Calculated properties

Ga vacancy near the Al2SiO5/GaN(0001) interface, 3.5 Å into the GaN from interface 1, the Ga face, (0001), of GaN against Al2SiO5, at a site bonded to 4 N / TASK (remark: one site in one model; the same calculation in HSE06 missed its lab check) / Fermi level position above the GaN VBM where the stable charge state changes between -2 and -3 1.92 eV